Simulation summary

Nb4N3 (I4/mmm), Ir on the Nb site, energetically preferred site among the inequivalent ones
functional: DFT-r2SCAN
Bader charge of Ir: 0.13 e
magnetic moment of Ir: 0 μB
relaxation volume: -2.1 Å³
shortest Ir-N distance: 2.09 Å